Simulation summary

compound, symmetry, system, theory, remark, result
zinc-blende BeS, F-43m, -1% biaxial strain in the (111) plane, WC, -, average volume per atom 14.0 Å³/atom
MoGaO4F, "P4/nmm, no. 129", at 4 GPa, r2SCAN+D3(BJ)-ATM, -, average volume per atom 12.5 Å³/atom
IrCdKH6, "F-43m, no. 216", -, r2SCAN, -, minimum optical phonon frequency ω_min at the Γ point (imaginary modes negative) 15.66 cm^-1
Ti2SiC, "R3m, no. 160", -, PET-OMat-S (machine-learned potential), -, minimum optical phonon frequency ω_min at the Γ point (imaginary modes negative) 188.9 cm^-1
Ti7NbC4, R3m, -, HSE06, -, electronic density of states near the Fermi level (within about 0.4 eV) 0.364 states/eV per atom; Hill-averaged shear modulus GH 74.01 GPa; aggregate Young's modulus Y (VRH) 192.1 GPa; elastic stiffness c11 295.8 GPa; elastic stiffness c12 105.6 GPa; elastic stiffness c13 71.80 GPa
Cd2Zn2SSe2Te, "Amm2, no. 38", -, LDA, -, bulk modulus B 61 GPa
Zn2Ir4TiHf, "P4/mmm, no. 123", -, PBEsol, doubtful, ρph(300 K) in the ab plane 13.36 μΩ cm; phonon-limited resistivity along the c axis at 300 K 10.92 μΩ cm; electron-phonon coupling parameter 0.045; conduction-electron mean free path at 300 K 59.07 nm
CdCa2NSb, "P4/mmm, no. 123", -, HSE12, -, average volume per atom 21.5 Å³/atom
InNiAu2, "I4/mmm, no. 139", -, optB88-vdW, -, computed bandgap energy 0.00 eV
ZrAu2In, Pmmm, -, LDA (VWN), -, computed bandgap energy 0.00 eV
Ag2SbAlS4, "I-4, no. 82", -, HSE06, without LO-TO splitting, highest optical phonon frequency at Γ 402 cm^-1
Zn4HgS3Te2, "Imm2, no. 44", -, PET-OMat-S+D3(BJ) (machine-learned potential), -, Hill-averaged shear modulus GH 15.96 GPa; aggregate Young's modulus Y (VRH) 43.90 GPa; ν (Hill average) 0.376; polycrystalline P-wave velocity 3.770 km s⁻¹; polycrystalline transverse sound velocity 1.683 km s⁻¹; Debye temperature from elastic constants 196.0 K